Calculated properties

We ran r²SCAN-D4//ωB97X-D3(BJ) on an intermediate in the gas-phase ligand-exchange reaction Ir(CH₃)₃F₃ + Al(CH₃)₃ → Ir(CH₃)₄F₂ + Al(CH₃)₂F (doublet, whose only reacting bonds are the old Al-C and the new Al-F, off the path) (remark: not checked against measurements; strong spin-orbit coupling is left out) and found that its enthalpy minus the summed enthalpies of the isolated reactants, all at 298 K is -180.7 kJ mol⁻¹.
When the product complex of the gas-phase ligand exchange Hf(N(CH3)2)3Cp + AlH3 → HfH(N(CH3)2)2Cp + AlH2(N(CH3)2) (singlet) is calculated with PW6B95-D3(BJ)//ωB97X-D3(BJ) (remark: not checked against measurements), the enthalpy minus the summed enthalpies of the isolated reactants, all at 298 K is -172.9 kJ mol⁻¹.